Computed values

HgI3 [C2] | r2SCAN+rVV10 | K 10.3 GPa